First-principles data

vertical MoSi₂N₄/MoSTe heterostructure of monolayers | r2SCAN+rVV10 with HSE06 band edges | conduction band offset E_c(MoSi₂N₄) − E_c(MoSTe) -0.382 eV
Ir₂Si–AlGaAs₂(110) interface | r2SCAN with HSE06 band edges (remark: this method failed its lab check) | E_c − E_F at the interface 1.06 eV | E_F − E_v at the interface 0.68 eV
amorphous HfSiO₄ with a largely disordered ScZn overlayer, with 4.5 O/nm² at the interface | r2SCAN meta-GGA (remark: a learned potential made the glass) | Φ_m,vac (separated metal slab) 3.412 eV
MgSe₂(100) contacted by GdSb(100) | r2SCAN+rVV10 with HSE06 band edges (remark: this method failed a lab check: a barrier's change between two metals on one substrate; 4f levels left out) | E_c − E_F at the interface 1.34 eV | E_F − E_v at the interface 1.33 eV
TaSi2 on AlGaSb2(001) | r2SCAN meta-GGA | interfacial energy 1.75 J m⁻²
Ge-for-Si substitution at the graded interface of SiO₂ with (001)-oriented Si, incorporated dose: 1.69x10^14 at/cm2 | r2SCAN meta-GGA (remark: energies inside the oxide are probably several eV too high; an idealized interface; this method failed its lab check) | site energy when replacing oxygen in the interior of SiO₂, with the main interface site taken as zero 3.11 eV
MgGeP₂(001) on top of CaZrO₃(010) | r2SCAN+rVV10 with HSE06 band edges | valence band offset E_v(MgGeP₂) − E_v(CaZrO₃) 3.48 eV | conduction band offset E_c(MgGeP₂) − E_c(CaZrO₃) -0.07 eV
P42/mnm FeF2(101) on P42/mnm MgF2(101) | r2SCAN+rVV10 with HSE06 band edges | valence band offset E_v(FeF₂) − E_v(MgF₂) 4.63 eV | conduction band offset E_c(FeF₂) − E_c(MgF₂) -1.29 eV
MoSi₂(001) grown on tetragonal MoO₂(001) | r2SCAN+rVV10 | work of separation 2.74 J m⁻² | shortest distance across the interface 1.68 Å | work function of MoSi₂ minus that of MoO₂ 0.19 eV
Al₀.₁₂₅Ga₀.₈₇₅As₀.₈₇₅P₀.₁₂₅–Ga₀.₈₁₂₅Al₀.₁₈₇₅As heterointerface grown on GaAs(110) | HSE06 + SOC | conduction band offset E_c(Ga0.8125Al0.1875As) − E_c(Al0.125Ga0.875As0.875P0.125) 0.019 eV | valence band offset E_v(Al0.125Ga0.875As0.875P0.125) − E_v(Ga0.8125Al0.1875As) -0.003 eV | calculated bandgap of Al₀.₁₂₅Ga₀.₈₇₅As₀.₈₇₅P₀.₁₂₅ 1.518 eV | calculated bandgap of Ga0.8125Al0.1875As 1.534 eV
P-3m1 Sb2Te(0001) on R-3c Ga2O3(0001) | r2SCAN+rVV10 with HSE06 band edges (remark: this method failed a lab check: a barrier's change between two metals on one substrate) | E_c − E_F at the interface 1.60 eV | E_F − E_v at the interface 3.04 eV
Sc(0001) on top of bixbyite-type In₂O₃(110) | r2SCAN+rVV10 with HSE06 band edges (remark: the interface didn't stay intact) | E_c − E_F at the interface -0.65 eV
LaMg(110) grown on Si(110) | r2SCAN+rVV10 | shortest distance across the interface 2.76 Å | interfacial dipole shift -1.50 eV
YIr₂–Si(001) interface | r2SCAN meta-GGA | interfacial energy -0.27 J m⁻²
P4/nmm LaCuOS(001) on I213 Hg3S2Cl2(100) | r2SCAN+rVV10 with HSE06 band edges | valence band offset E_v(LaCuOS) − E_v(Hg₃S₂Cl₂) 1.40 eV | conduction band offset E_c(LaCuOS) − E_c(Hg₃S₂Cl₂) 1.18 eV
I4/mmm In(001) on P42/mnm SnO2(110) | r2SCAN+rVV10 with HSE06 band edges (remark: this method failed a lab check: a barrier's change between two metals on one substrate) | E_c − E_F at the interface -0.37 eV | E_F − E_v at the interface 3.23 eV
ZrRu(100) grown on tetragonal GeO₂(100) | r2SCAN+rVV10 (remark: this method failed a lab check: work of separation) | work of separation 4.13 J m⁻²
amorphous Si₀.₁Ge₀.₉O₂ in contact with 4H-SiC | r2SCAN with hybrid band edges (remark: a learned potential made the glass) | ΔE_v (hole barrier) 3.931 eV
Ag₂BaSnSe₄(001) grown on MgSb₂O₆(001) | r2SCAN+rVV10 | work of separation 0.88 J m⁻² | shortest distance across the interface 2.38 Å | interfacial dipole shift -0.31 eV
Ga₂AsP(100) [zincblende (110)] grown on BaSe(100) | r2SCAN+rVV10 | work of separation 0.40 J m⁻² | shortest distance across the interface 2.55 Å | interfacial dipole shift 1.50 eV
Ba₄Sb₂O(001) grown on HfO₂(010) (Pbca) | r2SCAN+rVV10 | work of separation 1.02 J m⁻² | shortest distance across the interface 2.52 Å | interfacial dipole shift -0.80 eV
Fd-3m LaRh2(111) on P63/mmc Nd(0001) | r2SCAN+rVV10 | work of separation 2.79 J m⁻² | shortest distance across the interface 2.56 Å | work function of LaRh₂ minus that of Nd -0.37 eV
NbGa₃–Si(110) interface | r2SCAN meta-GGA | interfacial energy 1.10 J m⁻²
substitutional Pd on the Ti site at the TiSi(101)/Si(001) interface, incorporated dose: 1.69x10^14 at/cm2 | HSE06 hybrid DFT (remark: another sort of site lies lower; a lone dopant may differ; an idealized interface; the same calculation in r2SCAN failed its lab check) | impurity segregation energy (interface minus bulk TiSi) 0.01 eV | dopant-induced shift of the electron Schottky barrier 0.00 eV
Cd₀.₅Mg₀.₅Se₀.₀₆₂₅Te₀.₉₃₇₅–CdTe heterointerface grown on CdTe(001) | HSE06 + SOC | conduction band offset E_c(CdTe) − E_c(Cd₀.₅Mg₀.₅Se₀.₀₆₂₅Te₀.₉₃₇₅) -0.380 eV | valence band offset E_v(Cd₀.₅Mg₀.₅Se₀.₀₆₂₅Te₀.₉₃₇₅) − E_v(CdTe) -0.322 eV | calculated bandgap of Cd₀.₅Mg₀.₅Se₀.₀₆₂₅Te₀.₉₃₇₅ 1.969 eV | calculated bandgap of CdTe 1.266 eV
SrTiO₃(100) grown on MgSe(100) | r2SCAN+rVV10 | work of separation 1.23 J m⁻² | shortest distance across the interface 2.22 Å | interfacial dipole shift -3.46 eV
Ta₂Te₃(201̄) grown on La₂Si₂O₇(001) | r2SCAN+rVV10 | shortest distance across the interface 2.70 Å | interfacial dipole shift -0.80 eV
amorphous HfO₂ with a crystalline Ru₃Ir overlayer, with 4.5 O/nm² at the interface | r2SCAN meta-GGA (remark: a learned potential made the glass) | Φ_m,vac (separated metal slab) 5.904 eV | ideal work of separation with unrelaxed surfaces 1.900 J m⁻²
ZnTe(110) grown on MgTi₂O₅(001) | r2SCAN+rVV10 | work of separation 0.37 J m⁻² | shortest distance across the interface 1.97 Å | interfacial dipole shift 1.38 eV
SrO₂(001) on top of K₂PtCl₆(100) | r2SCAN+rVV10 with HSE06 band edges | valence band offset E_v(SrO₂) − E_v(K₂PtCl₆) 0.63 eV | conduction band offset E_c(SrO₂) − E_c(K₂PtCl₆) 2.41 eV
Nb₃Pt(100) grown on Mg₂NF(101) | r2SCAN+rVV10 | shortest distance across the interface 1.99 Å | interfacial dipole shift 2.44 eV
cubic CdS(100) contacted by NdSe(100) | r2SCAN+rVV10 with HSE06 band edges (remark: this method failed a lab check: a barrier's change between two metals on one substrate; 4f levels left out) | E_c − E_F at the interface 0.60 eV | E_F − E_v at the interface 1.51 eV